DFT results

LiGeP (space group R3m) | LDA | average electron effective mass 0.26 m₀